- gas-phase reaction GaH3 + NH3 → GaH2(NH2) + H2: CCSD(T)//PBE0-D3(BJ) (remark: not checked against measurements; the barrier from the reactants' complex may be much higher) HTS − ΣH(separated reactants) at 298 K, one step 63.9 kJ/mol
- gas-phase reaction AlHMe2 + H2O → AlMe2(OH) + H2: r2SCAN-D4//PBE0-D3(BJ) (remark: not checked against measurements; the reactants first form a complex; the barrier from the reactants' complex may be much higher) HTS − ΣH(separated reactants) at 298 K, one step -46.6 kJ/mol